r2SCAN on r2SCAN+rVV10 geometries predicts that a surface O atom (bonded to Ga, Zn and In, and to Sn of the adsorbate; 1.7 Å below the adsorbate-free surface's top heavy atom) beside intact adsorbed Sn(NMe2)4 on bare a-InGaZnO4 (at a coverage of 0.86/nm²) (remark: one small patch, and a learned potential made the glass) has a ground-state Bader charge of O of -1.29 e and a Bader charge on core-ionised O, counting the hole's positive charge of -0.83 e.
transition-state theory on r2SCAN+rVV10 predicts that the reaction HfCp(NMe2)3 → C11H22HfN3* + H* (by C-H scission; HfCp(NMe2)3 = (cyclopentadienyl)tris(dimethylamido)hafnium) at a full inhibitor layer of diethyl sulfide (bound by Et2S → C4H9S* + ½ H2; 2.7 per nm²) on bare Cu(111) surface (cell footprint 1.48 nm², gas pressure set to 10 Pa) (remark: not checked against measurements; an unconfirmed saddle; with estimated vibrations) has an Ea(from adsorbed state, 250 °C) in the Arrhenius rate law of 1.26 eV, a log10(A / s⁻¹) for the reaction from the adsorbed state at 250 °C of 12.7, a log10(k/s⁻¹) from the adsorbed state at 250 °C of 0.6 and a log10 of the probability of reaction per gas-surface collision at 250 °C of -12.5.
optB88-vdW//rev-vdW-DF2 gives the reaction Cu(hfac)2* → Cu(hfac)* + hfac* on Al-terminated θ-CuAl2(001) precovered with 2.7 C2H5 per nm² (1.83 nm² cell, hfac: hexafluoroacetylacetonate) (remark: the same calculation in rev-vdW-DF2 missed its lab check on clean surfaces' barriers; the surface itself rearranges; DFT didn't follow the whole path; it binds differently on the clean surface) a TS energy shift, covered minus clean surface, gas-referenced of 0.23 eV.
PBE0-D3(BJ)//ωB97X-D3(BJ) predicts that gaseous CCl3I (name: trichloroiodomethane) has a vertical IE of 9.69 eV.
optB88-vdW//rev-vdW-DF2 gives the reaction TaCl3* → TaCl2* + Cl* on N-terminated ε-TaN(10-11) (remark: this method puts whole depositions too far uphill) a reaction energy with each species adsorbed separately of -0.47 eV.
r2SCAN gives the generalized stacking fault at half of the 1/6[11-2] displacement on (111) in a random fcc Al0.917Ag0.083 alloy (no solute enrichment or depletion) (remark: rough) a dilatation normal to the fault of 0.11 Å.
transition-state theory on CCSD(T)//PBE0-D3(BJ) with Lindemann falloff gives the gas-phase reaction Al(CH2CHCH2)(CH3)2 → Al(CH3) + CH3CH2CHCH2 (remark: the same calculation in ωB97M-V missed its lab check on main-group rates) a log10 k (s⁻¹) at 300 °C in 100 Pa N2 of -11.0.
HSE06 + one-dimensional multiphonon theory gives a silicon substitutional on nitrogen (Si_N) in hexagonal GaN (total magnetization (μB): 0 for q = +3, 1 for q = +2) (remark: it has rearranged away from the named sites; one charge is never the lowest (negative U); the same atoms are lower as another defect; from an extrapolated curve; other routes probably dominate; such values missed their lab check badly, and real capture can be far faster) a direct nonradiative multiphonon electron capture cross section at room temperature, initial charge state +3 of 4.6e-21 cm², a direct nonradiative multiphonon electron capture cross section at T = 150 K, initial charge state +3 of 9.8e-22 cm², a direct nonradiative multiphonon electron capture cross section at T = 450 K, initial charge state +3 of 2.2e-20 cm², an electron capture coefficient Cn at room temperature by direct multiphonon capture, initial charge state +3 of 1.2e-13 cm³/s and an activation energy of the electron capture cross-section near 300 K, charge state +3 of 0.09 eV.